| Compound | Symmetry | Case | Method | Remark | Result |
|---|---|---|---|---|---|
| α-dibismuth trimolybdenum dodecaoxide | - | Mo_i | r2SCAN with HSE06 band edges | - | transition level below conduction band (+1/0) 0.66 eV |
| hafnium pyrovanadate | Pa-3, #205 | vanadium-on-Hf antisite defect | r2SCAN with HSE06 band edges | - | transition level below conduction band (-1/-2) 0.29 eV |
| Y3AlO6 | Cmc21, #36 | Y_i | DD-RSH-CAM | - | transition level below conduction band (0/-1) 0.90 eV |
| black phosphorus | - | H_i | HSE06 | further charges may be stable | transition level below conduction band (+1/-1) 0.14 eV |